Calculated properties

low-density amorphous InGaZnO$_{4}$ (5.53 g/cm³), O atom (bonded to 1 In, 2 Ga and 1 Zn at 1.85 to 2.60 Å), defect-free, quenched sample 3 / r2SCAN with semicore states (remark: such values missed their lab check; a learned potential made the glass) / C_Q (e²qQ/h) of ¹⁷O -3.29 MHz